DFT results

| Formula | System | Theory | Remark | Ge-Cl distance at the transition state (a bond that the reaction forms) [Å] | Scissile Cl–H bond length in the transition structure [angstrom] | Lower limit of the transition-state imaginary vibrational frequency [1/cm] |
|---|---|---|---|---|---|---|
| Si$_{0.5}$Ge$_{0.5}$(100)(2×1) with two H per dimer (one on each atom) | etch step (*Ge)2(*SiH)Ge• + HCl(g) → (*Ge)2(*SiH)GeCl + H(g) (the dangling bond taking Cl from HCl), cell area 1.22 nm² | r2SCAN+rVV10 | one random arrangement of the alloy | 2.27 | 1.88 | 483 |